Simulation summary

According to r2SCAN+U, Li₁₀MnFe₆(AsO₄)(PO₄)₇ [P1] (remark: the magnetic order is undecided) has a magnetization M of 0.09 μB per atom.
According to r2SCAN+rVV10, AgZn₃ScSe₅ [Pm] (remark: the magnetic order is undecided) has a magnetization M of 0.01 μB per atom.
According to r²SCAN, RbBaFe₃O₆ [C222₁] has a magnetization M of 0.00 μB per atom.
According to r²SCAN, Zn₂GeO₃ [P2₁/c] has a magnetization M of 0.00 μB per atom.
According to r²SCAN, SnAs₄ [I4₁/a] has a magnetization M of 0.00 μB per atom.
According to r2SCAN+rVV10, ZrWMoO₇ [P1] has a magnetization M of 0.01 μB per atom.
At the r2SCAN+rVV10 level, ScAs₃Se₆ [R3̄m] shows a magnetization M of 0.00 μB per atom.
According to r2SCAN+rVV10, TaSe [C2/m] has a magnetization M of 0.00 μB per atom.
At the r2SCAN+U level, CuMn₂InO₄ [P3̄m1] shows a magnetization M of 0.00 μB per atom.
At the r²SCAN level, CoRhPt [I4mm] shows a magnetization M of 1.16 μB per atom.
At the r²SCAN level, La2MgGeO6 [P-1] shows a magnetization M of 0.00 μB per atom.
At the r2SCAN+rVV10 level, RuSF₂ [P2₁/m] (remark: the magnetic order is undecided) shows a magnetization M of 0.12 μB per atom.